DFT results

MgIr2Sn2 (P-3m1), +1.5% biaxial strain in the (11-20) plane by DFT (PBEsol) → V/N 18.9 Å^3/atom
Mg3ZnGe2O8 (R-3m) by rigid-ion Morse (force field) → V/N 10.3 Å^3/atom